Calculated properties

Q: What does optB88-vdW//rev-vdW-DF2 give for the reaction HI* → H* + I* on Ru(0001) precovered with 1.3 PhEt per nm² (1.59 nm² cell, PhEt: ethylbenzene) (remark: the same calculation in rev-vdW-DF2 missed its lab check on clean surfaces' barriers; any barrier to entering the layer is left out)?
A: The transition-state energy referenced to the vapour-phase reactant is -0.57 eV.

Task: estimate the rev-vdW-DF2 result for the surface step chd* → cyclo[CH2CHCHCHCHCH]* + H* on the Mo(110) surface carrying 5.3 preadsorbed Br per nm² (1.12 nm² cell, chd: 1,3-cyclohexadiene) (remark: this method missed its lab check on clean surfaces' barriers; the layer rearranges into a higher form than its reference, and a lower one may exist; any barrier to entering the layer is left out).
Answer: transition-state energy referenced to the vapour-phase reactant -1.18 eV

Task: estimate the optB88-vdW//rev-vdW-DF2 result for the reaction Ir(acac)(CO)2* → Ir(CO)2* + acac* on Ir(211) precovered with 1.6 acac per nm² (1.82 nm² cell, acac: acetylacetonate) (remark: the same calculation in rev-vdW-DF2 missed its lab check on clean surfaces' barriers; the layer has a lower arrangement that the search missed; the barrier may be too high, as the path starts above the reactants' lowest state; the layer rearranges into a higher form than its reference, and a lower one may exist; the search may have missed a lower arrangement of the layer).
Answer: transition-state energy referenced to the vapour-phase reactant -3.07 eV and ΔEa,app (covered − clean), with gas-phase reference states 1.14 eV

Q: What does rev-vdW-DF2 give for CH3OH* → CH3O* + H* on Rh(111) already carrying 3.0 × 10¹⁴ PF3/cm² (supercell area of 1.01 nm²) (remark: this method missed its lab check on clean surfaces' barriers; any barrier to entering the layer is left out)?
A: The transition-state energy referenced to the vapour-phase reactant is 0.11 eV.

Task: estimate the RPBE//rev-vdW-DF2 result for the reaction Si2Cl6* → 2 SiCl3* on Co/Si-terminated CoSi(100) precovered with 0.6 iPr-dad per nm² (1.56 nm² cell, iPr-dad: 1,4-diisopropyl-1,4-diazabutadiene) (remark: the saddle is mainly another motion than the bond's breaking; further bonds break past the saddle).
Answer: transition-state energy referenced to the vapour-phase reactant 0.77 eV

Q: What does optB88-vdW//rev-vdW-DF2 give for the reaction Al(C2H5)2(EtCp)* → Al(C2H5)(EtCp)* + C2H5* on Al-terminated Ni2Al3(10-11) (remark: the same calculation in rev-vdW-DF2 missed its lab check)?
A: The transition-state energy referenced to the vapour-phase reactant is -1.43 eV.

Q: What does r²SCAN+rVV10//rev-vdW-DF2 give for the surface reaction Al(CH3)2Cl(ads) → Al(CH3)2(ads) + Cl(ads) on Al/Sc-terminated Al3Sc(111) initially covered with N(CH3)2 at 4.3 per nm² (supercell area of 1.16 nm²) (remark: the same calculation in rev-vdW-DF2 missed its lab check on clean surfaces' barriers; the barrier may be far too high, as the path may not begin at the reactant's lowest pose; the surface itself rearranges; the layer rearranges into a higher form than its reference, and a lower one may exist; a lower path, on which other bonds change too, may exist; any barrier to entering the layer is left out)?
A: The transition-state energy referenced to the vapour-phase reactant is 0.01 eV.

Task: estimate the RPBE//rev-vdW-DF2 result for the reaction Ti(N(CH3)2)2Cl2* → Ti(N(CH3)2)2Cl* + Cl* on Si-terminated C54-TiSi2(111) precovered with 17.6 Ti per nm² (supercell area of 1.36 nm²) (remark: the program warned about an electronic state).
Answer: transition-state energy referenced to the vapour-phase reactant -2.16 eV and ΔEa,app (covered − clean), with gas-phase reference states -3.24 eV